Simulation summary

Crystal, Case, Theory, Remark, Result
amorphous In-Zn mixed oxide with a molar In-to-Zn ratio of 1:2, "Zn atom (bonded to 4 O at 1.96 to 2.07 Å), defect-free, quenched sample 7", HSE06 on r2SCAN geometries, such values missed their lab check; a learned potential made the glass, nuclear quadrupole coupling constant C_Q of ⁶⁷Zn 43.1 MHz
amorphous In-Ga-Zn-O (In:Ga:Zn = 2:1:3), "Zn atom (bonded to 3 O; to 4 O without the defect; 2.11 Å from the defect) at an O vacancy (charge 0; the missing O was bonded to 2 In and 2 Zn; nearest metals In at 1.3 Å, Zn at 2.1 Å, In at 2.4 Å, Zn at 3.1 Å and Zn at 3.1 Å)", LAK on r2SCAN geometries, such values missed their lab check; a learned potential made the glass, nuclear quadrupole coupling constant C_Q of ⁶⁷Zn 14.2 MHz
amorphous In-Zn mixed oxide with a molar In-to-Zn ratio of 1:5, "Zn atom (with a share of the trapped electrons; neighbours O at 1.97, 2.00 and 2.07 Å; nearest metal Zn at 2.51 Å; 1.81 Å from the defect) at an O vacancy (charge 0; the missing O was bonded to 4 Zn; nearest metals Zn at 1.6 Å, Zn at 1.8 Å, Zn at 1.8 Å, Zn at 2.2 Å and Zn at 2.7 Å)", HSE06 on r2SCAN geometries, such values missed their lab check; a learned potential made the glass; it may ionize in a larger cell, nuclear quadrupole coupling constant C_Q of ⁶⁷Zn 9.9 MHz; asymmetry parameter of the nuclear quadrupole interaction 0.68
amorphous Ga-Zn mixed oxide with a molar Ga-to-Zn ratio of 1:5, "Zn atom (bonded to 3 O and 1 H; to 4 O without the defect; 1.80 Å from the defect) at an O vacancy with one H 2.3 Å away (charge -1; as H on metal; the missing O was bonded to 1 Ga and 3 Zn; the metals nearest to the vacant site are Zn at 1.3 Å, Ga at 1.5 Å, Zn at 2.0 Å, Zn at 2.4 Å and Zn at 3.5 Å)", HSE06 on r2SCAN geometries, "such values missed their lab check; a learned potential made the glass; metals trap two of the electrons, and in HSE06 such forms are almost never as stable as charge +1", nuclear quadrupole coupling constant C_Q of ⁶⁷Zn 49.9 MHz
amorphous Ga-Zn mixed oxide with a molar Ga-to-Zn ratio of 1:2, "Zn atom (bonded to 4 O; 1.65 Å from the defect) at an O vacancy (charge +2; the missing O was bonded to 1 Ga and 2 Zn; nearest metals Zn at 1.7 Å, Ga at 2.6 Å, Zn at 3.1 Å, Zn at 3.2 Å and Ga at 3.3 Å)", LAK on r2SCAN geometries, such values missed their lab check; a learned potential made the glass, nuclear quadrupole coupling constant C_Q of ⁶⁷Zn -28.5 MHz
amorphous In-Ga-Zn-O (In:Ga:Zn = 1:1:4), "Zn atom (bonded to 4 O; 3.57 Å from the defect) at an O vacancy holding one H (charge +1; as H on metal; the missing O was bonded to 1 In and 2 Zn; nearest metals Zn at 1.7 Å, Zn at 1.7 Å, Zn at 2.8 Å, In at 3.0 Å and In at 3.3 Å)", HSE06 on r2SCAN geometries, such values missed their lab check; a learned potential made the glass; includes a lasting rearrangement of the glass, nuclear quadrupole coupling constant C_Q of ⁶⁷Zn 26.4 MHz
amorphous In-Ga-Zn oxide (In:Ga:Zn = 3:1:1), "Zn atom (bonded to 4 O; 3.69 Å from the defect) at an O vacancy holding one H (charge -1; as H on metal; the missing O was bonded to 2 In and 2 Zn; nearest metals Zn at 1.8 Å, Zn at 1.9 Å, In at 2.1 Å, In at 2.6 Å and Zn at 3.7 Å)", HSE06 on r2SCAN geometries, "such values missed their lab check; a learned potential made the glass; it may ionize in a larger cell; metals trap two of the electrons, and in HSE06 such forms are almost never as stable as charge +1", nuclear quadrupole coupling constant C_Q of ⁶⁷Zn -29.5 MHz
amorphous Ga-Zn mixed oxide with a molar Ga-to-Zn ratio of 2:1, "Zn atom (bonded to 4 O; 3.73 Å from the defect) at an O vacancy with one H 2.3 Å away (charge -1; as H on metal; the missing O was bonded to 2 Ga and 1 Zn; the metals nearest to the vacant site are Zn at 1.2 Å, Ga at 1.7 Å, Ga at 2.5 Å, Ga at 3.0 Å and Ga at 3.1 Å)", r2SCAN meta-GGA, such values missed their lab check; a learned potential made the glass; metals trap two of the electrons, nuclear quadrupole coupling constant C_Q of ⁶⁷Zn 24.3 MHz; asymmetry parameter of the nuclear quadrupole interaction 0.82
amorphous In-Zn mixed oxide with a molar In-to-Zn ratio of 1:3, "Zn atom (bonded to 4 O; 3.56 Å from the defect) at an O vacancy holding two H (charge 0; as two H on metals; the missing O was bonded to 4 Zn; nearest metals Zn at 1.7 Å, Zn at 2.0 Å, Zn at 2.5 Å, Zn at 3.1 Å and Zn at 3.4 Å)", r2SCAN meta-GGA, such values missed their lab check; a learned potential made the glass; includes a lasting rearrangement of the glass, nuclear quadrupole coupling constant C_Q of ⁶⁷Zn -18.3 MHz; asymmetry parameter of the nuclear quadrupole interaction 0.56
amorphous In-Zn mixed oxide with a molar In-to-Zn ratio of 5:1, "Zn atom (bonded to 5 O; to 4 O without the defect; 3.32 Å from the defect) at interstitial H (charge -1; as a hydroxyl; nearest metals In at 2.7 Å, In at 2.7 Å, In at 2.9 Å, In at 3.3 Å and In at 3.3 Å)", LAK on r2SCAN geometries, "such values missed their lab check; a learned potential made the glass; metals trap two of the electrons, and in HSE06 such forms are almost never as stable as charge +1; includes a lasting rearrangement of the glass", nuclear quadrupole coupling constant C_Q of ⁶⁷Zn 13.8 MHz
amorphous In-Ga-Zn oxide (In:Ga:Zn = 1:3:6), "Zn atom (bonded to 4 O; 2.34 Å from the defect) at interstitial H (charge +1; as a hydroxyl; nearest metals Zn at 2.3 Å, Zn at 2.4 Å, Zn at 2.5 Å, Zn at 2.6 Å and In at 2.8 Å)", LAK on r2SCAN geometries, such values missed their lab check; a learned potential made the glass; includes a lasting rearrangement of the glass, nuclear quadrupole coupling constant C_Q of ⁶⁷Zn 18.8 MHz
amorphous In-Ga-Zn oxide (In:Ga:Zn = 1:4:1), "Zn atom (bonded to 4 O; 3.86 Å from the defect) at an O vacancy (charge +2; the missing O was bonded to 1 In, 1 Ga and 1 Zn; nearest metals Ga at 2.4 Å, Zn at 2.6 Å, In at 2.6 Å, Ga at 2.8 Å and Ga at 2.9 Å)", HSE06 on r2SCAN geometries, such values missed their lab check; a learned potential made the glass, nuclear quadrupole coupling constant C_Q of ⁶⁷Zn 43.0 MHz
amorphous Ga-Zn oxide (Ga:Zn = 1:1), "Zn atom (with a share of the trapped electrons; neighbours O at 1.95, 2.07 and 2.10 Å; nearest metal Ga at 2.43 Å; 1.54 Å from the defect) at an O vacancy (charge 0; the missing O was bonded to 1 Ga and 2 Zn; nearest metals Ga at 1.4 Å, Zn at 1.5 Å, Zn at 1.8 Å, Ga at 3.3 Å and Ga at 3.4 Å)", LAK on r2SCAN geometries, such values missed their lab check; a learned potential made the glass, nuclear quadrupole coupling constant C_Q of ⁶⁷Zn -24.5 MHz; asymmetry parameter of the nuclear quadrupole interaction 0.57
amorphous In-Zn mixed oxide with a molar In-to-Zn ratio of 2:1, "Zn atom (bonded to 5 O; to 4 O without the defect; 3.79 Å from the defect) at interstitial H (charge +1; as a hydroxyl; nearest metals Zn at 2.4 Å, In at 2.6 Å, In at 2.7 Å, In at 2.7 Å and Zn at 3.0 Å)", LAK on r2SCAN geometries, such values missed their lab check; a learned potential made the glass; includes a lasting rearrangement of the glass, nuclear quadrupole coupling constant C_Q of ⁶⁷Zn 20.2 MHz
amorphous In-Ga-Zn-O (In:Ga:Zn = 5:1:6), "Zn atom (bonded to 4 O at 1.94 to 2.02 Å), defect-free, quenched sample 5", HSE06 on r2SCAN geometries, such values missed their lab check; a learned potential made the glass, nuclear quadrupole coupling constant C_Q of ⁶⁷Zn 22.7 MHz
amorphous In-Ga-Zn-O (In:Ga:Zn = 1:1:2), "Zn atom (bonded to 5 O; 3.68 Å from the defect) at an O vacancy holding one H (charge +1; as H on metal; the missing O was bonded to 2 Ga and 1 Zn; nearest metals Ga at 1.8 Å, Zn at 2.2 Å, Ga at 2.9 Å, Zn at 3.1 Å and Zn at 3.2 Å)", LAK on r2SCAN geometries, such values missed their lab check; a learned potential made the glass; includes a lasting rearrangement of the glass, nuclear quadrupole coupling constant C_Q of ⁶⁷Zn 26.5 MHz